DFT results

r2SCAN + SOC predicts that LiSn(CO3)(PO4) (space group P21/m) has a valence-band spin-splitting energy of 0.00 meV, a valence-band spin-splitting coefficient α of 0.00 eV Å, a spin-orbit-induced spin splitting in the conduction band of 0.00 meV and a conduction band spin splitting parameter α<sub>c</sub> of 0.00 eV Å.
r2SCAN+U shifted to the HSE06 gap gives orthorhombic VP<sub>4</sub>O<sub>12</sub> (space group Pbcn) a refractive index along the a axis at 589 nm of 1.69, a real part of the refractive index for E ∥ b at 589 nm of 1.66 and an index of refraction for c-polarized light (589 nm) of 1.77.
r2SCAN+U+rVV10 shifted to the HSE06 gap gives triclinic MnVCl<sub>6</sub> (space group P1) a calculated absorption onset relative to the band gap of 0.02 eV, a direct absorption edge (α = 10 μm⁻¹) of 1.65 eV, an absorption coefficient at 589 nm from direct transitions of 1.4 per μm and an ideal PCE at 0.5 μm absorber thickness (direct transitions only) of 29.0 %.
r2SCAN+U gives monoclinic Mg<sub>2</sub>V<sub>3</sub>O<sub>8</sub> (space group C2/m) a bulk/shear modulus ratio of 2.60, a longitudinal sound velocity of 7.46 km s⁻¹, a speed of sound (transverse waves) of 3.76 km s⁻¹, an average sound speed v<sub>avg</sub> of 4.22 km s⁻¹, a Debye temperature (Θ<sub>D</sub>) of 573 K and a minimum lattice thermal conductivity of 1.7 W/(m K).
r2SCAN meta-GGA gives hexagonal HoCuGe (space group P6<sub>3</sub>/mmc) a plasma frequency of 2.85 eV, an RMS Fermi velocity of 4.64 ×10⁵ m/s, a product of resistivity and mean free path of 34.4 ×10⁻¹⁶ Ω m², a min. plasma freq. of 1.83 eV, an ω<sub>p</sub>,max of 3.25 eV and a ρλ product along the best axis of 26.6 ×10⁻¹⁶ Ω m².
r2SCAN meta-GGA gives Ca2YRh9 (space group R-3m) a density of states at the Fermi level of 0.89 per eV per atom.
r2SCAN+rVV10 shifted to the HSE06 gap gives rhombohedral ZnInAsSe (space group R3m) a long-wavelength refractive index of 2.90, an ion-clamped dielectric constant of 8.42, an index of refraction at 589 nm of 3.17, a long-wavelength refractive-index anisotropy of 0.054, an optical birefringence at 589 nm of 0.007 and a direct absorption edge (α = 1 μm⁻¹) of 1.10 eV.
r2SCAN meta-GGA predicts that cubic Pt<sub>2</sub>AgSn (space group Fm-3m) has a color coordinate L* of 74, an a* value of 3, a CIELAB b* of 15 and a CIELAB chroma of 15.
r2SCAN meta-GGA gives tetragonal Mn<sub>2</sub>RhAuN (space group P4/mmm) a wavelength of the dip in reflectivity of 600 nm and a reflectance at the dip of 49 %.
r2SCAN meta-GGA gives monoclinic CaAg<sub>2</sub>RhF<sub>8</sub> (space group P2/m) a net spin moment of 0.08 Bohr magnetons per atom.
r2SCAN+rVV10 predicts that monoclinic KBaVS<sub>4</sub> (space group P2<sub>1</sub>/m) has an energy above the hull (EAH) of 0.0 meV per atom, an atomisation energy per atom of 4.53 eV per atom and a density of 3.09 g/cm^3.
r2SCAN+rVV10 gives orthorhombic Pr3RuCl3 (space group Pnma) a distance between the nearest praseodymium and ruthenium atoms of 2.75 angstrom and a distance between the nearest praseodymium and chlorine atoms of 2.91 angstrom.
r2SCAN meta-GGA predicts that orthorhombic Sc<sub>2</sub>Co<sub>2</sub>Si (space group Immm) has a resistivity–mean free path product along the worst axis of 46.7 ×10⁻¹⁶ Ω m² and a degree of transport spin polarisation of 38 %.
r2SCAN+rVV10 gives monoclinic La<sub>4</sub>RhTe<sub>3</sub> (space group P2/c) a magnetic moment at the Rh site of -0.06 μB.
r2SCAN+rVV10 predicts that Rb2CuVS4 (space group Fddd) has an electron density-of-states effective mass of 5.0 m_e, an effective density of states at the conduction band edge at room temperature of 2.8e+20 cm^-3, an energy distance from the lowest conduction band to the next of 0.00 eV, a m<sub>h</sub>* of 2.2 m_e, a m*<sub>DOS</sub>,h of 6.1 m_e and an effective density of states in the valence band at room temperature of 3.8e+20 cm^-3.
r2SCAN+U shifted to the HSE06 gap gives tetragonal CsBa<sub>2</sub>Cr<sub>2</sub>F<sub>11</sub> (space group I4/mmm) a long-wavelength refractive index of 1.50, an ion-clamped dielectric constant of 2.26, an index of refraction at 589 nm of 1.51, a long-wavelength refractive-index anisotropy of 0.006, an optical birefringence at 589 nm of 0.006 and an Abbe value of 79.